Calculated properties

Crystal, Symmetry, Method, Volume per atom [Å³ per atom]
CuPt-ordered Ga2AsSb, R3m, PBE, 27